Calculated properties

formula & system & theory & remark & W 4f core-level binding energy shift relative to substitutional W on the Hf site in charge state +2 [eV] \\
\hline
m-HfO$_{2}$ & W-Sn pair (W$_{\mathrm{Hf}}$–Sn$_{\mathrm{Hf}}$), charge +2, atom: W with 7 O at 1.87 to 2.23 Å, part of the defect & PBEsol ΔSCF on r²SCAN geometries & such values missed their lab check, which had only other elements & -0.11 \\